Computed values

| formula | space group | system | functional | remark | result |
|---|---|---|---|---|---|
| hydroxylated (101) surface of α-cristobalite SiO2, 4.9 OH nm⁻², all single silanols | - | reaction La-O-H* + HfCl4 → La-O-HfCl3* + HCl (next cycle's ligand exchange; following O-H* + LaCp3 → O-La(C5H5)2* + CpH and then O-La(C5H5)2* + H2O → O-La(C5H5)(OH)* + CpH and then O-La(C5H5)(OH)* + H2O → O-La(OH)2* + CpH; the grafted La is bonded to two O and two OH of the surface), 1.63 nm² cell | HSE06-D3(BJ)//r²SCAN+rVV10 | r2SCAN+rVV10 missed its lab check on barriers; a higher saddle may lie on the way; a lower path may exist; other bonds change too; the reference surface relaxed to a lower form | ΔE‡ (from the adsorbed state) 2.04 eV; apparent barrier referenced to separated reactants -0.65 eV; barrier for the back reaction of the adsorbed products 0.01 eV; overall reaction barrier, maximum energy rise from any state to a subsequent state, including product desorption 2.40 eV |
| TaCoSi | Pnma | axes b < a < c | r²SCAN | - | lattice parameter along the a axis 6.179 Å; unit-cell edge length b 3.630 Å; cell parameter along the c axis 6.973 Å |
| a 3-atom Mo cluster on bare NiAl(110) | - | unreacted with the surface | r²SCAN+rVV10 | this method missed its lab check; rests on an intact structure that is metastable against reacting with the surface | energy of the heaped or upright form less the flat-lying form 1.94 eV |
| N-doped Σ9 (221)[1-10] symmetric tilt grain boundary in bcc Mo | - | most stable site, one solute atom per 0.89 nm² | r²SCAN | - | solute-to-nearest-Mo distance for the N solute 2.02 Å; atoms-in-molecules (AIM) charge of the N solute atom -1.44 e; Voronoi cell volume of the N solute 11.2 Å3 |
| the aqueous conversion of [Bi(NH3)(OH)(H2O)5]²⁺ (distorted pentagonal bipyramidal, singlet) to [Bi(NH3)(OH)(H2O)3]²⁺ (square pyramidal, singlet) | - | balanced by liquid water | r²SCAN-D4/SMD//B3LYP-D4 with no outer waters | not checked against measurements | standard Gibbs free energy change at 25 °C -6.1 kJ/mol |
| zinc blende Ge0.5Si0.5 | - | N(Ge) center, ordered model, charge -1, N relaxed off the site, no free-carrier scattering, 1e20 defects/cm³ | r²SCAN + T-matrix and Boltzmann transport | this method missed its lab check on dopants that give free carriers; the real, disordered material conducts heat much less well; its structure depends on the supercell's size | mean phonon-defect scattering rate τ⁻¹ at 0.5 THz from the force-constant perturbation V_K alone 0.13 ns⁻¹; mean phonon-defect scattering rate τ⁻¹ at 1 THz from the force-constant perturbation V_K alone 3.2 ns⁻¹; mean phonon-defect scattering rate τ⁻¹ at 1.5 THz from the force-constant perturbation V_K alone 48 ns⁻¹; mean phonon-defect scattering rate τ⁻¹ at 2 THz from the force-constant perturbation V_K alone 230 ns⁻¹; mean phonon-defect scattering rate τ⁻¹ at 3 THz from the force-constant perturbation V_K alone 62 ns⁻¹; mean phonon-defect scattering rate τ⁻¹ at 4 THz from the force-constant perturbation V_K alone 90 ns⁻¹ |
| gaseous InMe3(SMe2)⁻ | - | doublet, in loosely held pieces, anion of: (dimethyl sulfide)trimethylindium | ωB97X-D3(BJ) | the ion is at best metastable | Hirshfeld charge of the indium atom 0.09 e; Hirshfeld spin on In 0.74 |
| F-segregated W(001)/TiN(001) coincidence interface | - | substituting for W 1.3 Å from the interface plane, one solute atom per 0.80 nm², matched at 8:9 surface cells, rotated by 45°, TiN strained by -0.2% and -0.2% | r²SCAN | not checked against measurements; an idealized interface, with no sites tried inside the TiN; the solute relaxes over 1 Å off that site | energy change on moving the solute from a substitutional site in bulk W to the segregation site -5.13 eV |
| gas-phase reaction SiH3OCH3 → SiH3O + CH3 | - | - | r²SCAN-D4//PBE0-D3(BJ) | not checked against measurements | ΔH_rxn at 298 K 354.7 kJ/mol |
| anatase TiO2(001) without adsorbates | - | etch step *TiF + HF(g) → *TiF-F + H (on 1 OH) (HF splitting its H-F bond; once the site has reacted with 1 HF), 1.28 nm² cell | RPBE//r²SCAN+rVV10 | not checked against measurements | ΔE_ads before reaction (negative if bound) -0.22 eV; reaction energy from the separated reactants to the product -0.18 eV |
| amorphous 5:1:6 indium-gallium-zinc oxide | - | Zn atom (with a share of the trapped electrons; neighbours O at 1.97, 2.04 and 2.05 Å; nearest metal In at 2.73 Å; 5.01 Å from the defect) at interstitial H (charge -1; as a hydroxyl; nearest metals Zn at 2.3 Å, In at 2.6 Å, In at 2.8 Å, Zn at 2.9 Å and In at 2.9 Å) | LAK ΔSCF on r²SCAN geometries | not checked against measurements; a learned potential made the glass; it may ionize in a larger cell; metals trap two of the electrons, and in HSE06 such forms are almost never as stable as charge +1; without the cell's charged background, about 0.2 eV higher per unit of positive charge | XPS chemical shift ΔE_b of the Zn 2p level relative to its mean in the defect-free film -0.35 eV |
| clean Co(0001) | - | C atom (in CH3In; bonded to 3 H and In) of reacted InMe3 (split into CH3In (on Co) and 2 × CH3 (on Co)), coverage 1.19 per nm² | r²SCAN+rVV10 | other products may be lower | bonded C–H distance 1.09 Å; bonded C–In distance 2.15 Å; Δz above the uppermost heavy atom of the adsorbate-free surface 4.3 Å |
| amorphous Si3N4 surface with 4.3 NH2 nm⁻² and 4.3 NH nm⁻² | - | reaction N-H* + GeCl4 → N-GeCl3* + HCl, 1.16 nm² cell | rev-vdW-DF2//r²SCAN+rVV10 | r2SCAN+rVV10 missed its lab check on barriers; its edge-sharing tetrahedra may be unusually reactive; one patch of a glass that a learned potential made; the slab has a lower form | transition-state energy referenced to the reactants at infinite separation -0.30 eV |
| clean (100)-oriented TiN surface | - | reaction MoCl5 → MoCl4* + Cl* at a full inhibitor layer of hexafluoroacetylacetone (enol) (bound by Hhfac → C5HO2F6* + ½ H2; 2.8 per nm²), 1.78 nm² cell | r²SCAN+rVV10 | an unconfirmed saddle | reacting Mo-Cl distance at the transition state 2.75 Å; reacting Cl-Ti distance at the transition state 3.24 Å |
| zinc blende GaP | - | H(i) center, charge +1, no free-carrier scattering, 1e20 defects/cm³ | HSE06 (partly with r²SCAN force constants) + T-matrix and Boltzmann transport | the same calculation in r2SCAN missed its lab check on dopants that give free carriers; the defect's scattering is probably a little low; rough, as an atom is too loosely held to be harmonic | relative reduction in κ_ph (300 K) 68 %; additional thermal resistivity at 300 K 19 m K/kW |
| β-Ga2O3 | C2/m | C(O)–Si(Ga) center, in its lowest form at each charge | DD-r²SCAN | the pair may not be bound; not checked against measurements | Ω_rel for q = +1 with E_F at the valence-band maximum 0.5 Å3; defect relaxation volume in charge state +1 at E_F = E_CBM 7.6 Å3; biaxial strain coefficient of the formation energy ((001) plane, tensile strain positive) in charge state +1, Fermi energy at the valence-band maximum -182 meV/%; strain sensitivity of the charged-state formation energy at the VBM, q = +1, uniaxial tensile stress along [100], signed per unit tensile strain -92 meV/% |
| gas-phase reaction Nb(NtBu)(NEt2)3 + SiH4 → Nb(NtBu)H(NEt2)2 + SiH3(NEt2) | - | - | transition-state theory on r²SCAN-D4//ωB97M-V | not checked against measurements; the saddle lies below the separated products; a lower saddle may have been missed | decadic logarithm of the rate per molecule (s⁻¹) at T = 200 °C with 100 Pa of the co-reactant -4.7; decadic logarithm of the rate per molecule (s⁻¹) at T = 300 °C with 100 Pa of the co-reactant -3.6; decadic logarithm of the rate per molecule (s⁻¹) at T = 400 °C with 100 Pa of the co-reactant -2.9 |
| the aqueous cleavage of the Si-P bond of SiH2(OH)-PH2 (a cluster model of phosphorus-doped silicon) by HF2⁻ | - | 3 further explicit waters, etchant at 1 mol/L, associative path | DLPNO-CCSD(T)/CBS//B3LYP-D4 plus ωB97M-V/SMD solvation | this method missed its lab check | free energy of the pre-reaction complex with respect to the isolated reactants at 25 °C 19.3 kJ/mol; Gibbs free energy change for forming the intermediate adduct from the separated reactants at 25 °C 33.2 kJ/mol; ΔG(TS2, Si–P cleavage + H transfer) vs. separated reactants at 25 °C 41.5 kJ/mol; ΔG(separated reactants → product complex) at 25 °C -82.3 kJ/mol |
| gaseous NiI(NH2)⁻ | - | doublet, anion of: amidoiodonickel | ωB97X-D3(BJ) | - | Hirshfeld charge of the nickel atom -0.13 e; Hirshfeld charge of the iodine atom -0.49 e; Hirshfeld charge of the amido ligand -0.37 e; Hirshfeld spin on Ni 0.91; Hirshfeld spin on I 0.02; sum of Hirshfeld atomic spin populations over the amido ligand 0.06 |
| the aqueous cleavage of the Ge-H bond of GeH(GeH3)2-H (a cluster model of germanium) by HF with HCl | - | 3 further explicit waters, etchant at 1 mol/L, its parts already together, direct path with no adduct | ωB97M-V/C-PCM//B3LYP-D4 | this method missed its lab check; ωB97M-V's barriers for Ge and SiGe are far above those from measured etch rates | largest free energy barrier at 25 °C measured from the reactants or any preceding minimum 131.1 kJ/mol; per-bond log10 TST rate (rate in s⁻¹) for 1 M preassociated etchant at T = 25 °C -10.2 |
| wurtzite AlN | P63mc | P(Al) center, charge +2, no free-carrier scattering, 1e20 defects/cm³ | PBEsol (partly with r²SCAN force constants) + T-matrix and Boltzmann transport | the same calculation in r2SCAN missed its lab check on dopants that give free carriers; the defect's scattering is probably a little low | 300 K lattice thermal conductivity k_⊥c 243 W/(m·K); phonon thermal conductivity parallel to the c-axis at T = 300 K 217 W/(m·K) |
| slab model of the monoclinic Hf0.5Zr0.5O2 (111) surface (P21/c, free-standing, 5 cation layers) | - | Hf and Zr in alternate planes, with 4 × (O replaced by 2 F) on each face per 49 Å² cell | one-shot HSE06 on r²SCAN+rVV10 orbitals and geometries | not checked against measurements; the k-mesh can miss a band edge | surface ionization potential on the side where the vacuum level lies higher 10.65 eV; ionisation potential referenced to the lower of the two faces' vacuum levels 10.45 eV; E_EA on the high-vacuum-level side of the film 5.05 eV; χ (surface with lower E_vac) 4.85 eV; computed bandgap energy (counting any surface states) 5.60 eV |
| gaseous TiCl(NMe2)2 | - | name: chlorobis(dimethylamido)titanium | ωB97M-V without VV10//ωB97X-D3(BJ) | - | total dipole moment 3.39 D |
| m-HfO2 | - | H(i)–O(i) center, charge -1, atom: Hf with 8 O at 2.05 to 2.30 Å, 2.2 Å from the defect | r²SCAN ΔSCF | such values missed their lab check, which had only other elements; the frozen core may make Hf's shifts 10 to 20% too large | Hf 4f core-level shift relative to the perfect crystal -0.32 eV; Hf 4f initial-state CLS vs. defect-free bulk -0.28 eV; screening contribution to the Hf 4f binding-energy shift with respect to the pristine crystal -0.04 eV |